Simulation summary

1. YFe4Sb12 (Im-3): r²SCAN Y 4d contribution to N(EF) in states per eV per Y atom 0.36, Fe 3d contribution to N(EF) in states per eV per Fe atom 0.43, Sb 5s contribution to N(EF) in states per eV per Sb atom 0.016, Sb 5p contribution to N(EF) in states per eV per Sb atom 0.10
2. Cu1 O6 Pd2 Pt1 (#65): r²SCAN+U Cu 3d contribution to N(EF) in states per eV per Cu atom 0.25, Pd 4d contribution to N(EF) in states per eV per Pd atom 0.12, Pt 5d contribution to N(EF) in states per eV per Pt atom 0.56, O 2p contribution to N(EF) in states per eV per O atom 0.053
3. La1 Pd5 Sc1 Si2 (#123): r²SCAN La 5d contribution to N(EF) in states per eV per La atom 0.20, La 4f contribution to N(EF) in states per eV per La atom 0.034, Sc 3d contribution to N(EF) in states per eV per Sc atom 0.81, Pd 4d contribution to N(EF) in states per eV per Pd atom 0.16, Si 3p contribution to N(EF) in states per eV per Si atom 0.36
4. Al4 Co2 Ir1 Ni1 (#166): r²SCAN Co 3d contribution to N(EF) in states per eV per Co atom 0.25, Ni 3d contribution to N(EF) in states per eV per Ni atom 0.21, Ir 5d contribution to N(EF) in states per eV per Ir atom 0.18, Al 3p contribution to N(EF) in states per eV per Al atom 0.12